Calculated properties

As2Se3 in P-3m1, electrons by HSE06 + spin-orbit coupling => highest power factor over relaxation time (600 K) 51 ×10¹⁰ W/(m K² s), highest power factor over relaxation time (900 K) 100 ×10¹⁰ W/(m K² s)
LaMg2Co in Cmcm by r²SCAN + spin-orbit coupling => orbital moments (spins along a, La) -0.012 μB, orbital moments (spins along [0 1 −0.23], La) 0.000 μB, orbital moments (spins along [0 1 −0.23], Co) 0.069 μB
Sr6PdP2N in P2_1/c by r²SCAN+rVV10 => nearest neighbours (Sr–N) 2.58 Å, nearest neighbours (Sr–Pd) 2.97 Å, nearest neighbours (Sr–P) 3.04 Å
1T-TaSe2/single-layer GeS by r²SCAN+rVV10 => change of vacuum level on adding the sheet -0.076 eV
AuSb3Se3 in P2_1/m, recoil-free γ-ray resonance absorption by gold-197 by r²SCAN+rVV10 => quadrupole splitting (Au) -1.11 mm/s, field gradient Vzz (Au) -10.1 ×10²¹ V/m², field gradient's asymmetry (Au) 0.47
magnesium oxide (MgO), Cu interstitial defect (Cu(i)), at the defect's most favorable μ limit by r²SCAN with HSE06 band edges (remark: further charges may be stable) => formation energy with Fermi level in mid gap 6.91 eV
Tb2Cu(SO4)2(OH)4 in P2_1/c, T = 300 K by DFT-r2SCAN => four phonon percent of heat carrying phonons scattering 8, tunnelling percent of conductivity 11
Zn5SeS4 in I-4m2 by DFT-r2SCAN => rms displacement along one axis at 0 K (Zn) 0.047 Å, rms displacement along one axis at 0 K (Se) 0.041 Å, rms displacement along one axis at 0 K (S) 0.049 Å
stibiocolumbite (NbSbO4), Sb-on-Nb antisite (SbNb), at the defect's most favorable μ limit by r²SCAN with HSE06 band edges (remark: further charges may be stable) => formation energy with Fermi level at valence band top (charge 0) 0.10 eV
Rb2VCl4F in P4/mmm by r²SCAN + spin-orbit coupling => magnetic anisotropy constant 0.048 MJ/m³, magnetic anisotropy energy 0.065 meV per magnetic atom
RbLi2Ga2(BO3)3 in P2/c, T = 600 K by DFT-r2SCAN => lattice thermal conductivity within one 100 nm grain (a) 1.3 W/(m K), lattice thermal conductivity within one 100 nm grain (b) 1.5 W/(m K), lattice thermal conductivity within one 100 nm grain (c) 1.1 W/(m K)
scheelite hafnium germanate, N on the O site (NO), at the defect's most favorable μ limit by r²SCAN with HSE06 band edges (remark: further charges may be stable) => formation energy with Fermi level at valence band top (charge +2) 0.13 eV
IrBiAs in P2_1/c, recoil-free γ-ray resonance absorption by iridium-193 by DFT-r2SCAN => quadrupole splitting (Ir) 1.64 mm/s, field gradient Vzz (Ir) 9.97 ×10²¹ V/m², field gradient's asymmetry (Ir) 0.65
Ca4Al2Si2O11 in C2, Ti on Al's site, in the growth that favours it most by r²SCAN with HSE06 band edges => formation energy with Fermi level in mid gap -0.22 eV
PbBi4Te7 in P-3m1, electrons by HSE06 + spin-orbit coupling => Seebeck coefficient at 600 K (doping 1e+18 per cm³) 4 μV/K
MgIrCu in Imma by DFT-r2SCAN => field gradient Vzz (Ir) -26.6 ×10²¹ V/m², field gradient's asymmetry (Ir) 0.11
BaPdPu2S4 in Cmcm by DFT-r2SCAN => band centre from the valence band top (filled shells, Ba 5p) -13.51 eV, band centre from the valence band top (filled shells, Pd 4d) -2.47 eV
Ba8RhAu2Ga in Cmmm by DFT-r2SCAN => field gradient Vzz (Au) -5.03 ×10²¹ V/m², field gradient's asymmetry (Au) 0.67, quadrupole coupling size (Au) 66.5 MHz, highest NQR line (Au) 35.6 MHz
CaMoN3 in C2/m, T = 600 K by DFT-r2SCAN => median speed (heat carriers along the best direction) 2.7 km/s, median lifetime (heat carriers along the best direction) 1.9 ps
Na3Y(CO3)3 in Ama2, T = 300 K by DFT-r2SCAN => frequency below which heat is carried (90%) 168 cm-1
Cu2GaAlS4 in I-42m by DFT-r2SCAN (remark: signs depend on the cell's orientation) => electrons' part of the Pockels coefficient (r41) -0.09 pm/V, electrons' part of the Pockels coefficient (r63) -0.10 pm/V
Ga3AlP4 in P-43m, Si on the Al site (SiAl), at the defect's most favorable μ limit by r²SCAN with HSE06 band edges (remark: further charges may be stable) => formation energy with Fermi level at valence band top (charge -1) 3.94 eV
CuAg4Au4 in I4/mmm by DFT-r2SCAN => field gradient Vzz (Au) 1.67 ×10²¹ V/m², field gradient's asymmetry (Au) 0.51, quadrupole coupling size (Au) 22.0 MHz, highest NQR line (Au) 11.5 MHz
Sr2TcH6 in Fm-3m by DFT-r2SCAN => band centre from the valence band top (filled shells, Tc 4d) -1.48 eV, band centre from the valence band top (filled shells, H 1s) -3.41 eV
amorphous Ti0.9Sr0.1O1.9 on GaN by DFT-r2SCAN (remark: a learned potential made the glass) => insulator density 3.517 g/cm³, insulator's optical permittivity 4.498
Y3Mg3PtAu2 in P-62m, recoil-free γ-ray resonance absorption by gold-197 by DFT-r2SCAN => quadrupole splitting (Au) 1.13 mm/s, field gradient Vzz (Au) 10.7 ×10²¹ V/m², field gradient's asymmetry (Au) 0.00
BiCr2SbO8 in Cmmm by r²SCAN + spin-orbit coupling => magnetic anisotropy constant 0.038 MJ/m³, magnetic anisotropy energy 0.016 meV per magnetic atom
Fr2Au2S3 in C2/c, recoil-free γ-ray resonance absorption by gold-197 by r²SCAN+rVV10 => quadrupole splitting (Au) -6.13 mm/s, field gradient Vzz (Au) -57.7 ×10²¹ V/m², field gradient's asymmetry (Au) 0.10
MgIrPdGa in Pmmm, recoil-free γ-ray resonance absorption by iridium-193 by DFT-r2SCAN => quadrupole splitting (Ir) -0.73 mm/s, field gradient Vzz (Ir) -4.73 ×10²¹ V/m², field gradient's asymmetry (Ir) 0.05
YIrC in P42/mmc by DFT-r2SCAN => field gradient Vzz (Ir) -73.9 ×10²¹ V/m², field gradient's asymmetry (Ir) 0.15, quadrupole coupling size (Ir) 1459 MHz, highest NQR line (Ir) 732 MHz
zinc-blende GeSi, La on the Si site (LaSi) by r²SCAN with HSE06 band edges (remark: further charges may be stable) => transition level above valence band (+1/0) 0.41 eV, transition level below conduction band (+1/0) 0.69 eV, transition level above valence band (0/-1) 0.53 eV, transition level below conduction band (0/-1) 0.57 eV
tetragonal barium tungstate, H interstitial defect (H(i)), at the defect's most favorable μ limit by r²SCAN with HSE06 band edges => formation energy with Fermi level in mid gap 1.19 eV